DFT results

## Ir in Fm-3m, cleavage through a sheet of interstitial H in the (100) plane, 13.54 H per nm² or 1 per primitive cell of the plane, neutral cell, cut between atomic planes 1.92 Å apart
PBEsol on rescaled r²SCAN geometries results
remark: not checked against measurements
change in the rigid work of separation per H atom (from the pure crystal's): -1.95 eV
peak traction (in rigid separation, estimated at r2SCAN's peak opening): 23.8 GPa
relative change in the peak traction (from the pure crystal's, estimated at r2SCAN's peak opening): -52.4 %